DFT results

uncovered (111) face of iridium, S atom (bonded to 3 Ir of the surface) of reacted COS (split into CO (on Ir) and S (on Ir)), adsorption density 0.98 nm⁻²
functional: r²SCAN+rVV10
remark: other products may be lower
distance from S to the nearest surface Ir atom: 2.28 Å
maximum S–Ir bond distance to the substrate: 2.30 Å
height above the topmost non-hydrogen atom of the adsorbate-free surface: 1.7 Å